Computed values

* nickel monoaluminide (Pm-3m), unsupported 1.82-nm-thick nanosheet with (110) faces, made, 9 atomic layers, with 8.6 O atoms/nm² adsorbed in an ordered layer on the top face: RPBE on rescaled r2SCAN geometries (remark: not checked against measurements) adsorption energy per O atom (against ½ O2, negative if bound, without zero-point energy) -3.14 eV